HfZrO4 (Pc), Al on Zr's site, polar orthorhombic phase, Hf and Zr in alternate (001) planes, charge 0, spin 1/2, about C1 symmetry, nucleus: Zr with 7 O at 2.03 to 2.31 Å, 4.79 Å from the atom with the most spin / HSE06 (remark: a lower, rearranged state exists; the isotropic part is numerically unsure by about 3 MHz; the isotropic part lacks core polarization) / a_iso(⁹¹Zr): -2.24 MHz
baddeleyite (zirconium dioxide), carbon on the oxygen site (C_O), charge +3, spin 1/2, on the O site with 3 Zr at a mean 2.09 Å, about C1 symmetry, nucleus: Zr with 7 O at 2.09 to 2.23 Å, 2.92 Å from the atom with the most spin / PBEsol on HSE06 geometries (remark: the isotropic part is numerically unsure by about 3 MHz; the isotropic part lacks core polarization) / a_iso(⁹¹Zr): -8.11 MHz